[DFT-r2SCAN] half-Heusler AsIrTi(110) surface in F-43m, 8.3-Å-thick slab: VBM depth below vacuum = 4.3 eV
[N12] IrRh2Ni2Al5 in R3m, (11-20) surface, 4.2 Å film: WF = 4.6 eV
[DFT-r2SCAN] tetragonal BaCrO4(110) surface in I4_1/amd, 11.1-Å-thick slab: conduction band minimum below the vacuum level = 4.5 eV
[DFT-r2SCAN] tetragonal Ag4Au(110) surface in I4/mmm, 8.1-Å-thick slab: avg. NN distance r_NN = 2.853 angstrom, film thickness measured between the outermost atomic centers = 6.086 angstrom, minimum atomic pair distance r_min = 2.837 angstrom
[DFT-PBEsol] monoclinic Au4Cu2Sr3 in C2/m, substitutional Zn impurity at the Cu site, 1 out of 6: density of states N(E) averaged over approximately E_F ± 0.4 eV = 0.405 states/eV per atom
[DFT-PBEsol] cubic Ir2O7Sr2 in Fd-3m: density of states N(E) averaged over approximately E_F ± 0.4 eV = 0.717 states/eV per atom, spin polarization around the Fermi energy = -6.17 %, largest local spin magnetic moment μ_spin = 0.122 Bohr magnetons
[TM] trigonal C3N3V2Zr4 in P3m1, neutral vacancy on the N sublattice (next to 6 V), 36-atom supercell, elemental reference states (remark: doubtful: it includes the strain energy of another functional's geometry): formation energy E_f = 1.1 eV
[DFT-HSE06] BrCaO, substitutional Se impurity at the Br site in a sheet, 1 out of 8: theoretical widest band gap in the vicinity of the Fermi level = 1.952 eV, theoretical E_LUMO − E_HOMO = 1.269 eV, total spin magnetic moment of the cell = 1 Bohr magnetons, largest local spin magnetic moment μ_spin = 0.706 Bohr magnetons
[DFT (LDA)] ScInAl2N4 in P3m1, (11-20) surface, 5.0 Å film: conduction band minimum below the vacuum level = 3.9 eV
[optB86b-vdW] tetragonal Si2U(100) surface in I4_1/amd, 7.7-Å-thick slab: WF = 4.0 eV [experiment: Si2U (phase not stated): work function 3 eV (thermionic emission)]
[r2SCAN+D3(BJ)-ATM] monoclinic CaCuF5 in C2/c (remark: not the ground state): largest local spin magnetic moment μ_spin = 1.265 Bohr magnetons
[DFT-r2SCAN] orthorhombic Ag2HgLa4Sn in Pmmm, substitutional Cd impurity at the Ag site (site 2 of 2), x_Cd = 12.5%: lattice parameter a = 3.824 angstrom, lattice parameter b = 7.756 angstrom, lattice parameter c = 7.881 angstrom, ⟨d_NN⟩ (dopant site, 8-fold coordination) = 3.384 angstrom, change in average atomic volume = 0.587 %